First-principles data

potassium thioantimonate [Cmc21, orthorhombic]; rVV10; theoretical band gap 1.89 eV
orthorhombic germanium selenide, r2SCAN+rVV10 optimized structure; r2SCAN+rVV10 with independent particles and G0W0's gap (remark: at long wavelengths); refractive index 3.45; birefringence 0.0918 [measured: refractive index = 4.25 (at 589 nm)]